Computed values

Q: What does DD-r2SCAN give for a vacancy of O next to a vacancy of O in HfZrO4 in Pc (on the O site with 2 Hf + 1 Zr neighbours at a mean 2.11 Å and the O site with 2 Hf + 2 Zr neighbours at a mean 2.19 Å, net spin 1 μB at charge -1 and 0 μB at charge -2, in a metastable form at charge -1) (remark: one charge is never the lowest (negative U); such barriers missed their lab check, and real ones can be far lower)?
A: The classical electron capture barrier at charge -1 from the configuration coordinate diagram is 0.04 eV and the Marcus-theory energy barrier to electron capture, initial charge -1 is 0.02 eV.

Q: What does DD-r2SCAN give for Zn on Ga's site next to a vacancy of N in wurtzite GaN in P63mc (net spin 0 μB at charge +2 and 1 μB at charge +1) (remark: one charge is never the lowest (negative U); from an extrapolated curve; such barriers missed their lab check, and real ones can be far lower)?
A: The classical electron capture barrier at charge +2 from the configuration coordinate diagram is 0.61 eV.

Q: What does HSE give for an Al–Al defect pair (Al(Hf)–Al(Hf)) in monoclinic hafnia (total spin moment of 1 μB in the -1 charge state and 0 μB in the -2 charge state, with a metastable structure in the -2 charge state) (remark: one charge is never the lowest (negative U); one vibration describes it poorly; the host also self-traps holes; from an extrapolated curve; such barriers missed their lab check, and real ones can be far lower)?
A: The ΔE_b for hole capture, q = -2 (classical, from potential energy curves along the configuration coordinate) is 0.00 eV and the E_b (Marcus), hole capture, q = -2 is 0.01 eV.

Task: estimate the HSE result for a Rh-on-In substitution (Rh(In)) in c-indium(III) oxide (In site in a shell of 6 O, mean radius 2.18 Å, charge states +2 and +1 with net moments of 2 μB and 1 μB respectively) (remark: the carrier changes its orbital on the way; the host also self-traps holes; from an extrapolated curve; such barriers missed their lab check, and real ones can be far lower).
Answer: ΔE_b for hole capture, q = +1 (classical, from potential energy curves along the configuration coordinate) 0.02 eV

Q: What does DD-r2SCAN give for a C-on-O substitution (C(O)) in tetragonal rutile tin dioxide (total magnetic moment 0 μB for q = +6 and 1 μB for q = +5) (remark: it has rearranged away from the named sites; the same atoms are lower as another defect; one charge is never the lowest (negative U); an unsure charge correction; such barriers missed their lab check, and real ones can be far lower)?
A: The ΔE_b for hole capture, q = +5 (classical, from potential energy curves along the configuration coordinate) is 0.18 eV.

Q: What does HSE give for a Co-on-Ti substitution (Co(Ti)) in anatase titanium dioxide in #141 (total spin moment of 1 μB in the 0 charge state and 2 μB in the -1 charge state, with a metastable structure in the -1 charge state) (remark: the same atoms are lower as another defect; a lower electronic state was found; such barriers missed their lab check, and real ones can be far lower)?
A: The classical electron capture barrier at charge 0 from the configuration coordinate diagram is 0.50 eV and the Marcus-theory energy barrier to electron capture, initial charge 0 is 0.41 eV.

Q: What does HISS give for As on N's site in wurtzite AlN in P63mc (net spin 1 μB at charge +1 and 0 μB at charge 0) (remark: from an extrapolated curve; such barriers missed their lab check, and real ones can be far lower)?
A: The ΔE_b for hole capture, q = 0 (classical, from potential energy curves along the configuration coordinate) is 0.25 eV.

Task: estimate the DD-r2SCAN result for W on Al's site in alpha-Al2O3 in R-3c (net spin 1 μB at charge -2 and 0 μB at charge -3) (remark: one charge is never the lowest (negative U); one vibration describes it poorly; a lower state was found; such barriers missed their lab check, and real ones can be far lower).
Answer: classical electron capture barrier at charge -2 from the configuration coordinate diagram 0.03 eV and Marcus-theory energy barrier to electron capture, initial charge -2 0.02 eV

Task: estimate the DD-r2SCAN result for an O self-interstitial (O(i)) in monoclinic zirconium dioxide in #14 (total magnetic moment 0 μB for q = +2 and 1 μB for q = +1) (remark: a lower electronic state was found; one charge is never the lowest (negative U); the carrier changes its orbital on the way; the host also self-traps holes; such barriers missed their lab check, and real ones can be far lower).
Answer: ΔE_b for hole capture, q = +1 (classical, from potential energy curves along the configuration coordinate) 0.10 eV

Task: estimate the HISS result for a Ge–H defect pair (Ge(Si)–H(i)) in quartz (silica) in #154 (total magnetic moment 1 μB for q = 0 and 0 μB for q = -1) (remark: it has rearranged away from the named sites; one charge is never the lowest (negative U); such barriers missed their lab check, and real ones can be far lower).
Answer: classical electron capture barrier at charge 0 from the configuration coordinate diagram 0.94 eV, Marcus-theory energy barrier to electron capture, initial charge 0 0.46 eV and E_b (Marcus), hole capture, q = -1 1.60 eV

Q: What does HSE give for a Rh-on-Ti substitution (Rh(Ti)) in tetragonal STO in #140 (total magnetic moment 1 μB for q = 0 and 0 μB for q = -1) (remark: the carrier changes its orbital on the way; depends on the cell's size; may include a distortion of the host itself; from an extrapolated curve; such barriers missed their lab check, and real ones can be far lower)?
A: The ΔE_b for hole capture, q = -1 (classical, from potential energy curves along the configuration coordinate) is 0.06 eV.

Task: estimate the r²SCAN result for a N-on-B antisite (N(B)) in boron nitride in #216 (total spin moment of 1 μB in the -1 charge state and 0 μB in the -2 charge state, with a metastable structure in the -1 charge state) (remark: such barriers missed their lab check, and real ones can be far lower).
Answer: classical electron capture barrier at charge -1 from the configuration coordinate diagram 0.00 eV and Marcus-theory energy barrier to electron capture, initial charge -1 0.00 eV

Q: What does HISS give for In on Zn's site next to a vacancy of Zn in wurtzite ZnO in P63mc (net spin 2 μB at charge +1 and 1 μB at charge 0) (remark: from an extrapolated curve; such barriers missed their lab check, and real ones can be far lower)?
A: The classical electron capture barrier at charge +1 from the configuration coordinate diagram is 0.40 eV and the ΔE_b for hole capture, q = 0 (classical, from potential energy curves along the configuration coordinate) is 0.00 eV.

Q: What does r²SCAN give for an Au-on-Mg substitution (Au(Mg)) in rock-salt magnesium oxide (total magnetic moment 1 μB for q = 0 and 0 μB for q = -1) (remark: from an extrapolated curve; such barriers missed their lab check, and real ones can be far lower)?
A: The ΔE_b for hole capture, q = -1 (classical, from potential energy curves along the configuration coordinate) is 0.56 eV.

Task: estimate the HSE result for interstitial Si in diamond cubic Si in Fd-3m (net spin 0 μB at charge 0 and 1 μB at charge -1) (remark: such barriers missed their lab check, and real ones can be far lower).
Answer: classical electron capture barrier at charge 0 from the configuration coordinate diagram 0.00 eV and Marcus-theory energy barrier to electron capture, initial charge 0 0.00 eV

Task: estimate the HISS result for a Si–H defect pair (Si(N)–H(i)) in beta-silicon nitride (N site in a shell of 3 Si, mean radius 1.74 Å, charge states -1 and -2 with net moments of 1 μB and 0 μB respectively, the -2 state being metastable) (remark: one charge is never the lowest (negative U); the pair isn't bound at some charges; such barriers missed their lab check, and real ones can be far lower).
Answer: classical electron capture barrier at charge -1 from the configuration coordinate diagram 0.03 eV and Marcus-theory energy barrier to electron capture, initial charge -1 0.02 eV